Simulation summary

With r2SCAN, we obtain for the 193Ir Mössbauer effect in ullmannite-type IrSbSe [No. 198] a quadrupole splitting ΔE_Q of Ir of -0.90 mm/s, an EFG tensor eigenvalue V_zz for Ir of -5.83 ×10²¹ V/m² and an Ir quadrupolar asymmetry parameter η_Q of 0.00. With HSE06 + spin-orbit coupling, we obtain for electrons in the conduction band of MgTi2O2(PO4)2 [No. 14] (remark: The electrons are so heavy that they may hop rather than move in bands, which the calculation assumes) a Seebeck coefficient (1e+18 cm⁻³ doping, 900 K) of -814 μV K⁻¹, a Seebeck coefficient (1e+19 cm⁻³ doping, 900 K) of -615 μV K⁻¹, a Seebeck coefficient (1e+20 cm⁻³ doping, 900 K) of -417 μV K⁻¹ and a Seebeck coefficient (1e+21 cm⁻³ doping, 900 K) of -221 μV K⁻¹. With r2SCAN+rVV10 shifted to the HSE06 gap, we obtain for Cs4NiAs2 [No. 166] an absorption coefficient at 589 nm from direct transitions of 6.9 per μm. Calculations on Pd12Au6Sn [No. 148] with r2SCAN yield an EFG tensor eigenvalue V_zz for Au of -1.17 ×10²¹ V/m², an Au quadrupolar asymmetry parameter η_Q of 0.47, an absolute value of the nuclear quadrupole coupling constant of gold of 15.5 MHz and a highest Au NQR frequency of 8.03 MHz. With r2SCAN, we obtain for the 193Ir Mössbauer effect in Sr2IrCuIn4 [No. 38] a quadrupole splitting ΔE_Q of Ir of 2.09 mm/s, an EFG tensor eigenvalue V_zz for Ir of 13.4 ×10²¹ V/m² and an Ir quadrupolar asymmetry parameter η_Q of 0.26. With r2SCAN with HSE06 band edges, we obtain for a substitutional boron impurity at the hafnium site in monoclinic hafnia a Franck-Condon shift d_FC for capture of an electron by a center of charge 0 of 1.27 eV. Calculations on the 193Ir Mössbauer effect in Mg6Rh2Ir [No. 164] with r2SCAN yield a quadrupole splitting ΔE_Q of Ir of -0.11 mm/s, an EFG tensor eigenvalue V_zz for Ir of -0.68 ×10²¹ V/m² and an Ir quadrupolar asymmetry parameter η_Q of 0.00. With r2SCAN with HSE06 band edges, we obtain for a substitutional chlorine impurity at the oxygen site in KErO2 [No. 166] (Δμ at the growth limit of lowest defect ΔH_f) (remark: further charges may be stable) a ΔH_f (E_F = E_VBM + E_g/2) of 1.58 eV.